hexagonal LaF3 (lanthanum fluoride) (P63/mmc, no. 194) / r2SCAN / E_form: -4.49 eV per atom; vs experiment: LaF3 (P-3c1): formation enthalpy -1699.5 kJ/mol (298 K)
triclinic Cs5MnO4 (cesium manganese oxide) (P-1, no. 2) / r2SCAN / E_form: -1.45 eV per atom
FeNi4 (P63/mmc) / r2SCAN / E_form: -0.01 eV per atom
cubic GeTe (Fm-3m, no. 225) / r²SCAN+rVV10 / E_form: -0.02 eV per atom; vs experiment: GeTe (R3m): formation enthalpy -7.8 kcal/mol (298 K)
double perovskite Ba2CaReO6 (Fm-3m, no. 225) / r2SCAN / E_form: -2.78 eV per atom
monoclinic Cr2TaNbO8 (chromium tantalum niobium oxide) (P2, no. 3) / r2SCAN / E_form: -2.78 eV per atom
orthorhombic Li2ZnF4 (lithium zinc fluoride) (Cmmm, no. 65), without spin polarization / r²SCAN+U / E_form: -2.87 eV per atom
rhombohedral K2CaPdF6 (potassium calcium palladium fluoride) (R-3, no. 148) / r2SCAN / E_form: -2.90 eV per atom
hexagonal Zr5Sb4 (zirconium antimonide) (P63/mcm, no. 193) / r²SCAN+rVV10 / E_form: -0.81 eV per atom
orthorhombic BaAu2Se2 (barium gold selenide) (Fmmm, no. 69) / r2SCAN / E_form: -0.97 eV per atom
Li9Fe5O14 (C2) / r²SCAN+U / E_form: -1.86 eV per atom
pyrite-type OsSe2 / HSE06+D3 / E_form: -0.44 eV per atom; vs experiment: formation enthalpy -28.7 kcal/mol (298 K)
Pb2CuO2Cl2 (I4/mmm) / r²SCAN+rVV10 / E_form: -1.22 eV per atom
orthorhombic Y3Co2Si7 (yttrium cobalt silicide) (Amm2, no. 38) / r2SCAN / E_form: -0.63 eV per atom
CsAu(CN)2 (R-3m) / r²SCAN+rVV10 / E_form: -0.10 eV per atom
rhombohedral CsSrCl3 (cesium strontium chloride) (R-3, no. 148) / r²SCAN+rVV10 / E_form: -2.65 eV per atom
triclinic K2GdCuMo2O10 (P-1, no. 2) / HSE06 / E_form: -2.06 eV per atom
KCuPd2O4 (P42/mmc) / r2SCAN / E_form: -0.77 eV per atom
hexagonal ordered Sr0.5Ca0.5F2 (P-6, no. 174) / r2SCAN / E_form: -4.20 eV per atom
CaHg2 (I4/mmm) / r2SCAN / E_form: -0.50 eV per atom; vs experiment: CaHg2 (phase not stated): formation enthalpy -169 kJ/mol (298 K, Knudsen effusion mass spectrometry)
monoclinic Rb3Fe2O6 (rubidium iron oxide) (Pm, no. 6) / r²SCAN+U / E_form: -1.45 eV per atom
triclinic Na3Fe2O6 (sodium iron oxide) (P1, no. 1) / r2SCAN / E_form: -1.55 eV per atom
tetragonal LiMgH4 (lithium magnesium hydride) (P4/mmm, no. 123) / r2SCAN / E_form: 0.01 eV per atom
PbCdO2 (P3121) / r²SCAN+rVV10 / E_form: -1.10 eV per atom